magnesium aluminate (Fd-3m, cubic), spinel, (111)[11-2] shear, all other stress components relaxed / DFT (r2SCAN) (remark: past the first instability in r2SCAN) / strain perpendicular to the slip plane at a shear strain of 35% -0.8 % / strain perpendicular to the slip plane at a shear strain of 38.5% -0.7 % / strain perpendicular to the slip plane at a shear strain of 42% -0.5 % / strain perpendicular to the slip plane at a shear strain of 45.5% 0.0 % / strain perpendicular to the slip plane at a shear strain of 49% 0.9 % / strain perpendicular to the slip plane at a shear strain of 50.7% 1.5 %